Simulation summary

Task: estimate the PBE result for iron(II) sulfide (P4/nmm) (pressure: 2 GPa) (remark: doubtful).
Answer: calculated bandgap energy 0.0 eV
Experimentally, FeS (phase not stated) at ambient pressure has a band gap of 0.1 eV.